crystal	symmetry	theory	remark	result
triclinic Ag4 F7 In1	P-1, #2	HSE06 hybrid DFT	-	calculated min. direct gap 1.88 eV; calculated E_g (with SOC) 1.85 eV
K4Zn2SnSi	Amm2	HSE06 hybrid DFT	-	calculated min. direct gap 1.00 eV; calculated E_g (with SOC) 0.69 eV; calculated SOC-corrected minimum direct gap 0.99 eV
tetragonal Br4 Ca1 Rb1 Tl1	I4mm, #107	HSE06 hybrid DFT	-	calculated min. direct gap 5.11 eV; calculated E_g (with SOC) 4.57 eV; calculated SOC-corrected minimum direct gap 4.61 eV
rhombohedral Ca2Mg(NO3)6·12H2O	R-3, #148	r²SCAN+rVV10	-	calculated min. direct gap 4.32 eV
monoclinic I4 Sr1 Yb1	P2/m, #10	HSE06 hybrid DFT	-	calculated min. direct gap 3.07 eV; calculated E_g (with SOC) 2.44 eV; calculated SOC-corrected minimum direct gap 2.45 eV
monoclinic Ce1 Cs2 Pu1 Se4	P2/m, #10	HSE06 hybrid DFT	-	calculated min. direct gap 2.47 eV
triclinic AgScCr2O8·2H2O	P-1, #2	HSE06 hybrid DFT	-	calculated min. direct gap 2.93 eV; calculated E_g (with SOC) 2.80 eV
LiMnCl4	P-1	HSE06 hybrid DFT	-	calculated min. direct gap 2.46 eV
tetragonal O5 Pd1 Pr2 Ra1	P4/mbm, #127	HSE06 hybrid DFT	4f levels left out	calculated min. direct gap 4.12 eV; calculated E_g (with SOC) 3.99 eV; calculated SOC-corrected minimum direct gap 4.09 eV
orthorhombic Br1 F3 K2 Pd1	Amm2, #38	HSE06 hybrid DFT	-	calculated min. direct gap 2.58 eV; calculated E_g (with SOC) 2.55 eV
monoclinic Al1 H8 Na2 Pu1	P2/m, #10	HSE06 hybrid DFT	-	calculated min. direct gap 1.46 eV
tetragonal Br4 Rb3 Tl1	I4/mmm, #139	HSE06 hybrid DFT	-	calculated min. direct gap 4.26 eV; calculated E_g (with SOC) 3.65 eV; calculated SOC-corrected minimum direct gap 3.65 eV